DFT results

crystal; space group; case; expt.; method; remark; ΔE_f [eV atom⁻¹]
cubic cesium lead trichloride; -; -; -; r2SCAN+D3(BJ); doubtful: it includes the strain energy of another functional's geometry; -1.79
BiSbBr6; -; free-standing 2D crystal; -; MACE-MPA-0 (machine-learned potential); -; -0.89
cubic KInGa2; #225; -; -; MACE-MPA-0 (machine-learned potential); -; 0.04
monoclinic ordered Ba0.5Sr0.5Al3.5Ga0.5; #8; -; -; PBE+D3(BJ); doubtful: it includes the strain energy of another functional's geometry; -0.26
monoclinic ordered Cd0.4Zn0.6O; #8; -; -; GGA-PBEsol; -; -1.28
wurtzite AlSb; P63mc; -; AlSb (zincblende, F-43m): formation enthalpy = -50.2 kJ/mol (300 K); PET-OMat-S (machine-learned potential); -; -0.14
monoclinic Ta3Se3S; #8; -; -; GGA-PBE; -; -0.69
In4GaSb3As2; Cm; -; -; rSCAN; doubtful: it includes the strain energy of another functional's geometry; -0.28
tetragonal NaInTe2; #140; -; -; PET-OMat-S (machine-learned potential); -; -0.59
monoclinic Na4PdPtAs4; #12; -; -; GGA-PBE; -; -0.44
rhombohedral tantalum(IV) sulfide; #166; free-standing 2D crystal, layer number N = 1; -; SevenNet-0 (machine-learned potential); doubtful: it includes the strain energy of another functional's geometry; -1.03
hexagonal MoSn2; #180; -; -; PET-OMAD-S (machine-learned potential); -; 0.10
trigonal Y3Lu2AlO9; #157; -; -; MACE-MPA-0 (machine-learned potential); -; -3.58
trigonal Ru3Ti2Al; #164; -; -; PET-OMat-S (machine-learned potential); -; -0.77
Sc6TaNbO14; C2; -; -; GGA-PBE; -; -3.25
rhombohedral TaNbCN; #160; -; -; GGA-PBE; -; -0.83
monoclinic InGa5N6; #8; -; -; GGA-PBEsol; -; -0.46
monoclinic Mg2CdIn2SiO8; #8; -; -; rSCAN; doubtful: it includes the strain energy of another functional's geometry; -2.29
monoclinic MoSeTe; #8; -; -; PET-OMat-S+D3(BJ) (machine-learned potential); -; -0.46
orthorhombic Fe3CoB2; #42; -; -; GGA-PBE; -; -0.30
rhombohedral Li2Sr6SbAsO12; #148; -; -; r²SCAN; doubtful: it includes the strain energy of another functional's geometry; -2.63
GaAlO3; R-3c; -; -; GGA-PBEsol; -; -2.42
tetragonal ordered Mg0.75Zn0.25O; #139; -; -; DFT-LDA; doubtful: it includes the strain energy of another functional's geometry; -2.80
trigonal ordered Mg0.375Cd0.125Zn0.5O; #156; -; -; MACE-MPA-0 (machine-learned potential); -; -1.96
trigonal HfSnSe3Te; #156; -; -; r2SCAN+rVV10; -; -0.85
Fe4Cu2PtNi; Amm2; -; -; r²SCAN; -; -0.02
monoclinic CaSnGeO5; #15; -; -; GGA-PBEsol; -; -2.20
monoclinic K3SbO4; #13; -; -; PW91; doubtful: it includes the strain energy of another functional's geometry; -1.56
rhombohedral Ti4CN3; #166; -; -; PET-OMAD-S (machine-learned potential); -; -1.73
BaSrMn2O6; P-6m2; -; -; r²SCAN; "not the ground state; doubtful: it includes the strain energy of another functional's geometry"; -2.55
rhombohedral ordered Zn0.5Cd0.5SnO3; #146; -; -; PBE+D3(BJ); -; -1.52
PtNi2; I4/mmm; -; -; PET-OMat-S (machine-learned potential); -; -0.04